Simulation summary

| Crystal | Space group | Case | Functional | Remark | Result |
|---|---|---|---|---|---|
| rhombohedral Bi₃SbTe₆ | R3̄m | interstitial Pd atom, alloy with an ordered atomic arrangement | HSE06 | this charge state isn't settled | nearest-neighbor Pd-Te distance (charge state +1) 2.81 Å |
| zinc-blende cadmium telluride | - | Pd substitutional on Cd | HSE06 | - | nearest-neighbor Pd-Te distance (charge state +1) 2.66 Å; Δr(Pd) from the lattice site, q = +1 0.07 Å; nearest-neighbor Pd-Te distance (charge state -1) 2.67 Å; Δr(Pd) from the lattice site, q = -1 0.01 Å |